{"compound": "SmNi2B2C", "space_group": "I4/mmm, No. 139", "method": "r2SCAN", "remark": "4f moments left out", "magnetic moment [μB/atom]": 0.0}
{"compound": "Ga2GeO5", "space_group": "Imm2", "system": "temperature: 300", "method": "HSE06", "lattice thermal conductivity along c at 300 K by the Boltzmann equation in HSE06 [W/(m K)]": 11.81}
{"compound": "Ba4Zn4Sn19", "space_group": "I-43m, No. 217", "system": "temperature: 300", "method": "r²SCAN+rVV10", "share of the heat-carrying phonons' scattering that is by four-phonon collisions at 300 K by the Boltzmann equation in r2SCAN [%]": 20.0}
{"compound": "GaSi4As(104) slab", "space_group": "P212121, No. 19", "method": "r2SCAN", "surface energy [J/m2]": 1.1}
{"compound": "MgTiTaN3", "space_group": "P63mc", "method": "r2SCAN", "bulk modulus [GPa]": 260}
{"compound": "MoO3", "space_group": "Cm, No. 8", "system": "gap: G0W0", "method": "G0W0 from r²SCAN", "calculated least direct gap by G0W0, before the exciton [eV]": 4.30}
{"compound": "Y4Ni3HfO14", "space_group": "R-3m, No. 166", "system": "temperature: 300", "method": "Boltzmann equation in r²SCAN+U", "mean lattice thermal conductivity in r2SCAN+U at 300 K [W/(m K)]": 4.26, "lattice thermal conductivity in its worst direction at 300 K by the Boltzmann equation in r2SCAN+U [W/(m K)]": 4.06, "ratio of the best direction's lattice thermal conductivity to the worst's at 300 K by the Boltzmann equation in r2SCAN+U": 1.07, "mean width of the phonons, as a share of their frequency, in r2SCAN+U at 300 K [%]": 2.9, "share of the lattice thermal conductivity that is tunnelling between modes at 300 K by the Boltzmann equation in r2SCAN+U [%]": 12.32}
{"compound": "MgAlRhO4", "space_group": "Imma, No. 74", "system": "temperature: 300, grain: 20", "method": "Boltzmann equation in r²SCAN", "mean lattice thermal conductivity at 300 K by the Boltzmann equation in r2SCAN [W/(m K)]": 55.12, "lattice thermal conductivity in its worst direction at 300 K by the Boltzmann equation in r2SCAN [W/(m K)]": 44.07, "ratio of the best direction's lattice thermal conductivity to the worst's at 300 K by the Boltzmann equation in r2SCAN": 1.58, "mean width of the phonons, as a share of their frequency, at 300 K by the Boltzmann equation in r2SCAN [%]": 0.43, "share of the lattice thermal conductivity that is tunnelling between modes at 300 K by the Boltzmann equation in r2SCAN [%]": 0.66, "mean lattice thermal conductivity in r2SCAN at 300 K in grains of 20 nm [W/(m K)]": 11.4}
{"compound": "Mg2CdCl6", "space_group": "P-31m", "method": "HSE06+D3", "calculated band gap [eV]": 5.8}
{"compound": "SnS", "space_group": "Pnma, No. 62", "method": "HSEsol", "formation energy [eV/atom]": -0.5, "lab value": "formation enthalpy -100 kJ/mol (298 K)"}
{"compound": "Li3YAs2", "space_group": "P-3m1, No. 164", "method": "r²SCAN with the gap of HSE06, with independent particles", "highest principal refractive index at 1310 nm": 3.34}
{"compound": "CaHg(O2)2", "space_group": "P21/c, No. 14", "method": "HSE06", "volume [Å³/atom]": 14}
{"compound": "Cs3NaRe2N6", "space_group": "Cc", "method": "r2SCAN", "formation energy [eV/atom]": -0.4}
{"compound": "W2Si3O12", "space_group": "P1, No. 1", "method": "r2SCAN", "volume [Å³/atom]": 15}
{"compound": "Ga2GeAs2", "space_group": "R3m, No. 160", "method": "r2SCAN", "volume [Å³/atom]": 23}
{"compound": "ordered Hf0.5Zr0.5O2(11-1) slab", "space_group": "P21, No. 4", "method": "r2SCAN", "surface energy [J/m2]": 1.4}